Zr6PdZn(111) surface (Pm-3), slab: large by r²SCAN → H adsorption energy (r2SCAN) -1.24 eV, O adsorption energy (r2SCAN) -3.95 eV, r2SCAN-calculated ΔΔE_ads(H − O) 2.71 eV